DFT results

[DFT (PBE)] ZnCdSnO4 (zinc cadmium tin oxide) [Pmc2_1] (remark: doubtful: it includes the strain energy of another functional's geometry): ΔE_mix vs. Pbam Cd2SnO4 and Pbam Zn2SnO4 = 38.69 meV/atom
[DFT (PBE)] Zn3CdSn2O8 (zinc cadmium tin oxide) [Pm] (remark: doubtful: it includes the strain energy of another functional's geometry): ΔE_mix vs. Pbam Cd2SnO4 and Pbam Zn2SnO4 = 37.89 meV/atom